r²SCAN run on Mg3Zn4S5Se2 (space group R3m), neutral Mg interstitial, 42-atom cell, from the pure elements finished: energy of formation = 1.79 eV
r²SCAN run on ordered Sr0.5Ca0.5TiN2 (space group P4mm), neutral Ti vacancy (site 1 of 2), 32-atom host supercell, chemical potentials taken from the elemental phases finished: energy of formation = 11.28 eV